| Formula | Space group | System | Theory | Remark | Result |
|---|---|---|---|---|---|
| C6H8Al2O4 | #2 | - | SevenNet-l3i5+D3(BJ) (machine-learned potential) | - | atomic volume 9.5 Å3/atom |
| MnCo2Ir2ZnGa2 | #99 | - | MACE-MPA-0 (machine-learned potential) | - | incompressibility 194 GPa |
| Ag2UF6 | P-62m | - | DFT (PBEsol) | - | atomic volume 13.7 Å3/atom |
| C4O2Se4 | P21/c | - | TASK | - | theoretical VBM–CBM gap 3.33 eV |
| intermetallic Ag3Zn | #225 | using the Li3Zn cell parameters | PET-OMAD-S (machine-learned potential) | - | C11 109.5 GPa; C12 116.8 GPa; C44 50.74 GPa |
| CaOF | #12 | biaxial ε∥ = +2.4%, (001) plane | hybrid DFT (HSE06) | - | theoretical VBM–CBM gap 5.75 eV |
| Ta2Nb4As3Bi3 | Cm | - | PET-OMAD-S (machine-learned potential) | - | incompressibility 139 GPa |
| Pb3TeSeI2 | #8 | - | DFT (PBEsol) | doubtful | hole effective mass (harmonic mean over directions) 0.199 m_0 |